α-cristobalite SiO2(101) with 4.9 single silanols per nm², band of the torsion of OH bonded to Si (one mode per cell) at the reacting site before the step O-HfCl3* + H2Se → O-HfCl2(SeH)* + HCl (earlier: HfCl4 binds at O-H and loses Cl as HCl), 1.6 nm² cell | DFT-PBEsol (remark: such values missed their lab check in r2SCAN+rVV10) | harmonic wavenumber: 529 cm-1
hydroxylated m-HfO₂(001) with 7.6 bridging OH/nm², band of the bend of OH bonded to two Hf (the highest in wavenumber of 4 such; one mode per cell) at the reacting site after the step O-H* + MoO2Cl2 → O-MoO2Cl* + HCl, slab model with a cell area of 1.1 nm² | rev-vdW-DF2 (remark: such values missed their lab check in r2SCAN+rVV10; the product may have lower forms) | harmonic wavenumber: 1209 cm-1